DFT results

- PdNiGe₂ in Pmn2₁: PBEsol (remark: without LO-TO splitting) highest zone-center phonon 269 cm⁻¹
- ordered NbAs₀.₂₅P₀.₇₅ in C2: PBEsol+SOC (remark: doubtful) density of states within about 0.2 eV of the Fermi level 0.127 states/eV per atom
- ordered Zr₀.₇₅Ti₀.₂₅Si in Pm: PBEsol volume 16.6 Å³ per atom
- InBBi₂ in R3m: PBEsol density 8.540 g/cm³, mean distance to the nearest neighbour 2.533 Å, lattice constant a 3.618 Å, lattice constant c 27.97 Å, mean distance from the Bi site to its first shell of neighbours 2.317 Å
- monoclinic GaAlO3 in C2/m, +4.5% shear strain between [001] and [010]: LDA electron effective mass 0.34 electron masses
- NiAu₂Cu in C2/m, at 3 GPa: revPBE (remark: doubtful) density of states within about 0.2 eV of the Fermi level 0.556 states/eV per atom
- rock salt manganese monosulfide: revPBE (remark: not the ground state) magnetic moment 2.26 μB per atom
- GeF₂ (germanium(II) fluoride) in Pnma, -0.75% biaxial strain in the (001) plane: PBE0@PBE calculated band gap 5.97 eV
- NbWCN in Pmma: PET-MAD-S 1.6 (machine-learned potential) volume 10.6 Å³ per atom
- ordered Ga₀.₂Al₀.₈P in Imm2, +1% uniaxial strain along [010]: LAK calculated smallest direct gap 2.337 eV
- NbTiSi₄ in Amm2: PBEsol formation energy -0.58 eV per atom
- Ti₄Pt₃PdSi₈ in Pm: PET-OMat-S (machine-learned potential) volume 15.8 Å³ per atom
- ScIn₂B₃N₆ in P31m: MACE-MPA-0 (machine-learned potential) lowest optical phonon at the zone centre (negative if imaginary) -166.8 cm⁻¹
- La₂FeO₄ in I4/mmm: r²SCAN density of states within about 0.2 eV of the Fermi level 0.245 states/eV per atom, spin polarisation near the Fermi level -52.47 %, largest spin moment on one atom 3.239 μB
- Ni₃Al (trinickel aluminide) in Pm-3m, on the lattice of Ni3Sb: PBE magnetic moment 0.19 μB per atom; vs measured: unstrained Ni3Al (Pm-3m): saturation moment per atom 0.0563 μB (magnetization measurement)
- cubic tungstic oxide: PET-OMAD-S (machine-learned potential) lowest optical phonon at the zone centre (negative if imaginary) -192.9 cm⁻¹